When a single N atom inserted into amorphous Ta₅₀C₂₅N₂₅ (in one cell, at the highest saddle of the easiest endless path, with nearby atoms C 1.48, Ta 2.06, Ta 2.06, Ta 2.09 Å away, without zero-point energy) is calculated with r2SCAN (remark: not checked against measurements; a cell of the glass isn't fully settled; the settled glass's own saddles weren't calculated, which makes the barrier unsure; a most stable site has a host atom moved to another place, and a lower one may have been missed; exchange with the host's own atoms wasn't searched, and may be easier; for H in metallic glasses such barriers are mostly above the measured ones; a learned potential made the glass), the diffusivity activation energy (Ea) is 3.50 eV. We ran RPBE on rescaled r²SCAN geometries on a single C atom inserted into amorphous TaN (in one cell, at the highest saddle of the easiest endless path, with nearby atoms N 1.37, Ta 2.04, Ta 2.26, Ta 2.27 Å away, without zero-point energy) (remark: not checked against measurements; a most stable site has a host atom moved to another place, and a lower one may have been missed; an unconverged hop may be higher; for H in metallic glasses such barriers are mostly above the measured ones; a learned potential made the glass) and found that its diffusivity activation energy (Ea) is 4.29 eV.